Computed values

According to r²SCAN, Ge incorporated on the W sublattice (Ge_W) in chi-WCo₃ (1 in 6) has a near-Fermi-level density of states (DOS, window half-width ≈ 0.4 eV) of 0.664 states/eV per atom, a spin polarisation in the vicinity of the Fermi level of -18.36 % and a highest spin moment of any atom of 0.658 Bohr magnetons.

According to HSE, Sn substituting for In in InGaBAs3 in Imm2 (1 in 5) (remark: doubtful: it includes the strain energy of another functional's geometry) has a substitution energy of 1.2 eV.

According to HSE, a neutral O interstitial (Oᵢ) in strontium gallate (SrGa₂O₄) in Ama2, no. 40 (42-atom cell) has a calculated widest DOS gap near the Fermi level EF of 2.570 eV, a calculated energy of the lowest unoccupied state relative to the highest occupied state of 2.570 eV, a total spin moment per cell of 2 Bohr magnetons and a highest spin moment of any atom of 1.409 Bohr magnetons. In the lab, undoped SrGa2O4 (phase not stated) shows an optical gap of 4.7 eV (optical absorption).

According to optPBE-vdW, a neutral Ni vacancy (V_Ni) in PtNiCu₂ in P4/mmm, no. 123 (32-atom cell) has a near-Fermi-level density of states (DOS, window half-width ≈ 0.4 eV) of 1.240 states/eV per atom, a total spin moment per cell of 0.000 Bohr magnetons and a highest spin moment of any atom of 0.000 Bohr magnetons.

At the r²SCAN level, YURh₄B₄C₂ in Cmmm, no. 65 (remark: doubtful) shows a formation energy from the elements of -0.6 eV atom⁻¹.

According to HSE, W₂MoVO₈ in Cmmm, no. 65 has a magnetization M of 0.2 μB/atom.

At the B1WC level, C substituting for Si in reidite (ZrSiO4) in I41/a (1 in 4) shows a calculated widest DOS gap near the Fermi level EF of 5.298 eV and a calculated energy of the lowest unoccupied state relative to the highest occupied state of 5.298 eV. In the lab, undoped ZrSiO4 (body-centred tetragonal, I41/amd) shows a band gap of 6.5 eV (approximate).

At the r²SCAN level, a neutral Si vacancy (V_Si) in Tl₂MnSiSe₄ in I-42m, no. 121 (32-atom cell) (remark: not the ground state) shows a calculated widest DOS gap near the Fermi level EF of 0.323 eV and a calculated energy of the lowest unoccupied state relative to the highest occupied state of 0.000 eV.

According to GGA-PBEsol, a neutral Sb vacancy (V_Sb) (10-fold site) in Au₃In₄Sb₂ in P3m1, no. 156 (36-atom cell) has a near-Fermi-level density of states (DOS, window half-width ≈ 0.4 eV) of 0.372 states/eV per atom.

According to HSE, Re substituting for W in SrWO4 in C2/c (1 in 4) has a lattice constant a of 5.449 Å, a unit cell dimension c of 12.01 Å, a mean dopant–neighbour distance over the 4 closest atoms of 1.776 Å and a change in cell volume per atom of 0.184 %.

According to HSE, a neutral Rh vacancy (V_Rh) in TaRhNi₂ in Amm2, no. 38 (32-atom cell) has a near-Fermi-level density of states (DOS, window half-width ≈ 0.4 eV) of 0.292 states/eV per atom.

At the GGA-PBEsol level, Cs₃RbPd₂H₈ in P-4, no. 81 shows an electron effective mass of 1.19 m_e.

According to PET-OMAD-S+D3(BJ) (machine-learned potential), BaAl₂S₂Se₂ in Cccm, no. 66 has a formation energy from the elements of -1.4 eV atom⁻¹.

According to GGA-PBEsol, a (010)-oriented NaO₂Br surface in P2₁/c, no. 14 (5.7 Å film) has a surface energy of 0.2 J m-2.

According to GGA-PBEsol, Br substituting for Se (site 1 of 2) in CdZn5S4Se2 in Pm (1 in 4) has a calculated widest DOS gap near the Fermi level EF of 1.340 eV and a calculated energy of the lowest unoccupied state relative to the highest occupied state of 0.000 eV.

According to HSE, P incorporated on the C sublattice (P_C) (site 3 of 3) in Hf₃Zr₂C₃N₂ in Cm, no. 8 (1 in 9) has a substitution energy of 1.0 eV.

According to HSE, Ca2TiO4 in Fddd has a lattice constant a of 6.390 Å, a lattice parameter b of 10.27 Å and a unit cell dimension c of 12.30 Å.

According to HSE, Ge substituting for Si (5-fold site) in LaFeSi2 in Cmcm (1 in 16) has a near-Fermi-level density of states (DOS, window half-width ≈ 0.4 eV) of 0.366 states/eV per atom.

At the GGA-PBEsol level, Ge substituting for Ga in Hf3Ta2Ga3 in P63/mcm (1 in 12) shows a substitution energy of -0.8 eV.

According to MS0, Ge incorporated on the Ga sublattice (Ge_Ga) (site 3 of 3) in InGa₄Al₃P₈ in Pm, no. 6 (1 in 8) (remark: doubtful: it includes the strain energy of another functional's geometry) has a substitution energy of 1.8 eV.

At the rMS-RPBEl level, Bi incorporated on the Si sublattice (Bi_Si) (site 2 of 3) in VSiC₂ in P3m1, no. 156 (1 in 12) shows a near-Fermi-level density of states (DOS, window half-width ≈ 0.4 eV) of 0.341 states/eV per atom.

At the HSE level, Pb substituting for Sn in In6Sn in R-3 (1 in 5) (remark: doubtful: it includes the strain energy of another functional's geometry) shows a substitution energy of 0.0 eV.

According to HSE12s+SOC, Rb₂CuTaS₄ in Fddd, no. 70 has a calculated E_gap of 3.4 eV.

At the HSE level, a (10-10)-oriented Zr₃Ru₂NiGa₃ surface in P-62m, no. 189 (18.4 Å film) shows a near-Fermi-level density of states (DOS, window half-width ≈ 0.2 eV) of 0.532 states/eV per atom.

According to r²SCAN, a (11-20)-oriented IrCo₂Pt surface in R-3m, no. 166 (7.9 Å film) has a near-Fermi-level density of states (DOS, window half-width ≈ 0.2 eV) of 0.763 states/eV per atom, a spin polarisation in the vicinity of the Fermi level of -52.96 % and a highest spin moment of any atom of 2.216 Bohr magnetons.

According to HSE12s, a (010)-oriented Zr₂Ru₃PdSi₃ surface in Amm2, no. 38 (21.7 Å film) has a vacuum work function of 3.7 eV.

According to HISS, a (001) slab of calcium metavanadate (CaV₂O₆) in C2/c, no. 15 (11.1 Å film) has a calculated smallest valence-to-conduction band gap at the same k-point of 4.982 eV.

At the GGA-PBEsol level, Ru incorporated on the Ta sublattice (Ru_Ta) in hexagonal ditantalum nitride in P-31m, no. 162 (1 in 18) shows a near-Fermi-level density of states (DOS, window half-width ≈ 0.4 eV) of 0.426 states/eV per atom.

According to EAM (force field), a (001)-oriented Ta₆WMo₅ surface in Immm, no. 71 (13.5 Å film) has a surface energy of 2.1 J m-2.

According to GGA-PBEsol, YSc₂S₃ in P-3m1, no. 164 (remark: without LO-TO splitting) has a top zone-centre optical mode of 320 cm-1.

At the WC level, a (100)-oriented MoAl surface in P4/nmm, no. 129 (8.0 Å film) shows a near-Fermi-level density of states (DOS, window half-width ≈ 0.2 eV) of 0.898 states/eV per atom.

At the HSEsol level, a (010)-oriented FePt₃Ga surface in C2/c, no. 15 (7.2 Å film) shows a calculated E_gap of 0.0 eV.